Computed values

Within rev-vdW-DF2, RhO(MeCp) adsorbed on Rh(211) is found to have a minimum Rh(ads)-Rh(surf) bond distance of 2.57 Å, a d(C_ads–Rh_surf), shortest of 2.13 Å, a d(O_ads–Rh_surf), shortest of 2.01 Å, a r_max(C–C), adsorbate-internal bonds of 1.50 Å, a longest Rh-C bond length in the adsorbate of 2.24 Å and an intramolecular Rh–O bond length of the adsorbed species of 2.04 Å.